DFT results

Fe_5 on single-layer WSe2, lowest-lying isomer found, unreacted with the support by r2SCAN+rVV10 (remark: this method missed its lab check; rests on an intact structure that is metastable against reacting with the surface) -> energy to split into adsorbed clusters of 3 and 2 atoms 3.35 eV
Co_5 on single-layer WS2, lowest-lying isomer found, unreacted with the support by rev-vdW-DF2 (remark: the same calculation in r2SCAN+rVV10 missed its lab check; rests on an intact structure that is metastable against reacting with the surface) -> energy to split into adsorbed clusters of 3 and 2 atoms 1.19 eV